DFT results

| Compound | Space group | System | Method | Remark | Result |
|---|---|---|---|---|---|
| Ti₂AgAu | Pmm2 | superlattice period 3 + 3 | PBEsol+SOC | doubtful: the result may owe much to the strain of another method's geometry | largest single-site spin moment (m_max) 0.771 Bohr magnetons |
| HfIrSi | Pnma | - | HSE06 | - | formation energy per atom -1.24 eV/atom |
| Ti4Cu3Ni3 | Cmmm | 1 + 1 superlattice | r2SCAN | - | total magnetic moment per atom 0.10 μB/atom |
| Sc₄Au₂TlCd | P4/mmm | superlattice period 2 + 2 | r2SCAN | - | formation energy per atom -0.61 eV/atom |
| ZrTaV₄ | Pmma | superlattice period 2 + 2 | PBEsol | - | formation energy per atom -0.02 eV/atom |
| ScCu₂Ag₂Sn | Imm2 | superlattice period 1 + 1 | PBEsol | - | formation energy per atom -0.15 eV/atom |
| ZrSnPt₂S₂Se₆ | Pm | superlattice period 1 + 1 | rev-vdW-DF2 | - | formation energy per atom -0.64 eV/atom |
| HfZr2AlN | Cmcm | - | vdW-DF3-opt2 | - | density of states N(E) averaged over approximately EF ± 0.4 eV 0.593 states/eV per atom |